Simulation summary

A surface Al atom (bonded to 3 O, and to C of the adsorbate; 0.7 Å above the adsorbate-free surface's top heavy atom) beside reacted SiHMe3 (split into C2H7Si (on Al and O) and CH3 (on Al)) on clean α-Al2O3(0001) (adsorption density 0.73 nm⁻²) was studied in r2SCAN ΔSCF on r2SCAN+rVV10 geometries (remark: its lab check passed, but had no case like this; other products may be lower), where its binding energy offset of the aluminum 2p3/2 photoemission peak from the substrate's own peak equals -0.70 eV, its initial-state component of the Al 2p3/2 binding energy shift with respect to the substrate line equals -0.95 eV and its relaxation contribution to the Al 2p3/2 chemical shift with respect to the substrate peak equals 0.25 eV.